| crystal | space group | measured | functional | remark | result |
|---|---|---|---|---|---|
| Tl2HfO3 | P21/m | - | HSE06 | - | computed least direct gap 2.39 eV; computed band gap with spin-orbit coupling 1.90 eV |
| potassium fluorohafnate (K2HfF6) | Fm-3m | - | r2SCAN | - | computed least direct gap 8.10 eV |
| Y2ZrO5 | P21/c | - | HSE06 | - | computed least direct gap 5.53 eV |
| NdTa3O9 | P21/m | - | HSE06 | 4f levels left out | computed least direct gap 4.99 eV; computed band gap with spin-orbit coupling 4.72 eV |
| LaGaSe2 | R-3m | - | HSE06 | - | computed least direct gap 2.12 eV |
| orthorhombic tin(II) fluoride | - | - | HSE06 | - | computed least direct gap 4.87 eV; computed band gap with spin-orbit coupling 4.15 eV |
| defect chalcopyrite zinc aluminum selenide | - | band gap 3.68 eV (single crystal, 10 K, direct, from A exciton series limit, E\|\|c, excitonic reflection spectra), band gap 3.5 eV (single crystal, 298 K), density 4.37 g/cm³ (direct experimental density, not x-ray) | HSE06 | - | computed least direct gap 3.27 eV; computed band gap with spin-orbit coupling 3.14 eV; density 4.24 g/cm³; energy above competing phases -17 meV/atom |
| Rb2Sn2Te3 | P21/c | - | r²SCANh | - | computed least direct gap 2.16 eV; density 4.52 g/cm³; energy above competing phases 38 meV/atom |
| RbBaPS4 | Pnma | - | HSE06 | - | computed least direct gap 3.29 eV |
| Ag2CdSiO4 | I-4 | - | HSE06 | - | computed least direct gap 2.19 eV; computed band gap with spin-orbit coupling 1.23 eV; density 6.44 g/cm³; energy above competing phases 78 meV/atom |
| antimony tritelluride (Sb2Te3) | Pnma | Sb2Te3 (R-3m): band gap 0.3 eV (300 K); Sb2Te3 (tellurantimony, R-3m): density 6.511 g/cm³ (calculated from cell, X-ray) | HSE06+D3 | - | computed least direct gap 0.91 eV; computed band gap with spin-orbit coupling 0.54 eV; density 6.81 g/cm³; energy above competing phases 34 meV/atom |
| Ba5Ga4Se10 | Cmme | - | HSE06 | - | computed least direct gap 1.54 eV; computed band gap with spin-orbit coupling 1.48 eV |